Simulation summary

According to DD-PBE0 on HSE06 geometries, a Ti_Hf-P_Si pair in HfSiO4 (hafnium orthosilicate) (space group I4_1/amd) (charge 0, spin 1/2, about C2v symmetry, nucleus: O with 1 Si at 1.63 Å, 1 Ti at 2.09 Å and 1 Hf at 2.21 Å, 2.09 Å from the atom with the most spin, mean of 2 alike) has an isotropic ¹⁷O hyperfine coupling a of 5.36 MHz, an axial ¹⁷O hyperfine coupling b (A∥ = a + 2b) of -1.24 MHz and a net spin on the atom (in its Voronoi cell) of 0.014 electrons.

According to r²SCAN, Co migration by the interstitial mechanism in θ-Al2O3 (space group C2/m) (path: the lowest for long-range travel along one line, charge 0) (remark: a rival form or path lies close; the supercell may bias an open shell's anisotropy; not checked against measurements) has a slope of the migration barrier with tensile biaxial strain in the (001) plane of -15 meV/% and a slope of the migration barrier with tensile strain under uniaxial stress along [100] of 4 meV/%.

According to HSE06//r2SCAN+rVV10, m-WO3(001), initially bare, θ(HF) = 1.8 nm⁻² (surface unit cell of 1.08 nm²) has a highest occupied level of the slab's upper half (relative to vacuum) of -9.13 eV and a lowest unoccupied level of the slab's upper half (relative to vacuum) of -6.28 eV.

At the r2SCAN-D4/SMD//B3LYP-D4 with 12 explicit outer waters level, the aqueous-phase conversion of [Ru(C2H3O2)(H2O)5]⁺ to [Ru(C2H3O2)(OH)(H2O)4] with release of H⁺ (ligand, in any protonation state: acetate) (remark: the same calculation in ωB97M-V/SMD missed its lab check; the method's mean absolute error on like measurements is 2.6 log units) shows a pKa at 25 °C of 7.4.

According to rev-vdW-DF2, the band of the S-H stretch of weakly hydrogen-bonded SH2 bonded to Zn (the 4th highest in wavenumber of 4 such; one mode per cell) on one-third dissociated H2S monolayer on zinc-blende ZnS(110) (one molecule per surface Zn, fragments SH and H) (1.2 nm² supercell) has a mean length of the stretching bonds of 1.385 Å.

At the r²SCAN level, the recoil ejection of HfBr from the surface of hydroxylated m-HfO2 (-111) with 2.3/nm² terminal OH and 2.3/nm² bridging OH, subsequently modified by replacing OH with Br (3.1/nm²) (HfBr with its bridging ligands kicked collectively along the outward normal, 5 Hf–O + 1 Hf–Br + 1 Br–Hf bonds to the surface, Hf depth 2.05 Å below the top atom, cell area 1.31 nm², 0 K) shows a mean Bader charge of the Br bonded to it (before the kick) of -0.69 e, a mean Bader charge of the Hf bonded to it (before the kick) of 2.58 e and a mean Bader charge of the O bonded to it (before the kick) of -1.30 e.

At the HSE06 ΔSCF on r2SCAN+rVV10 geometries level, a C atom (in a molecule with no bond to the surface; bonded to N and 3 C) of intact adsorbed tBuNH2 on α-cristobalite SiO2(101) with 4.9 single silanols per nm² (coverage 0.61 per nm²) (remark: not checked against measurements) shows a core-level C 1s binding-energy shift (relative to C bonded to N and 3 C in gaseous tBuNH2) of 0.16 eV.

According to DD-RSH-CAM, Ba on Al's site in GaAl7N8 (space group Cm) (an ordered alloy, on the 2a site with 4 N neighbours at a mean 1.90 Å) (remark: a lower state may be missing; this method missed its lab check) has a transition level above valence band (+3/+2) of 0.49 eV, a transition level below conduction band (+3/+2) of 5.50 eV, a transition level above valence band (+2/+1) of 1.14 eV, a transition level below conduction band (+2/+1) of 4.85 eV, a transition level above valence band (+1/0) of 1.38 eV and a transition level below conduction band (+1/0) of 4.61 eV.